Calculated properties

Calculations on Hg(CN)2 in I-42d with r²SCAN+rVV10 yield a mass per unit volume of 4.28 g cm⁻³, a signed distance to the hull of all other phases (positive above) of 585 meV per atom and an atomisation energy per atom of 4.58 eV per atom. Experimentally, Hg(CN)2 (I-42d) has a density of 3.996 g/cm³ (tetragonal, 298 K).